ωB97M-V/C-PCM//B3LYP-D4 run on the aqueous cleavage of the Ge-H bond of Ge(GeH3)3-H (a cluster model of germanium) by HF, 3 further explicit waters, etchant at 1 mol/L, direct path with no adduct (remark: this method missed its lab check; the change with temperature is unreliable; ωB97M-V's barriers for Ge and SiGe are far above those from measured etch rates) finished: log10 of the Eyring rate per bond in s⁻¹ (80 °C, 1 mol/L of etchant) = -14.0
ωB97M-V/C-PCM//B3LYP-D4 run on OH⁻-mediated Si–N bond scission in the SiCN model cluster Si(OH)3-NHCH3 in water, 3 further explicit waters, etchant at 1 mol/L, associative path (remark: this method missed its lab check; the change with temperature is unreliable; ωB97M-V's Si-N barriers are far below those from measured etch rates) finished: log10 of the Eyring rate per bond in s⁻¹ (80 °C, 1 mol/L of etchant) = 4.9
PBE0-D3(BJ)/SMD//B3LYP-D4 run on cleavage of the Si–C bond of SiF3–CH3, a molecular model of a low-κ organosilicate dielectric, by a pair of HF molecules in water, 3 further explicit waters, etchant at 1 mol/L, its parts already together, associative path (remark: this method missed its lab check; the change with temperature is unreliable) finished: log10 of the Eyring rate per bond in s⁻¹ (80 °C, 1 mol/L of preassociated etchant) = -9.6
LC-ωPBE-D3(BJ)/SMD//B3LYP-D4 run on reaction of OH⁻(aq) with the low-k SiOCH model cluster Si(OH)F2-CH3 that cleaves the Si–C bond, 3 further explicit waters, etchant at 1 mol/L, associative path (remark: this method missed its lab check; the change with temperature is unreliable) finished: log10 of the Eyring rate per bond in s⁻¹ (80 °C, 1 mol/L of etchant) = -10.5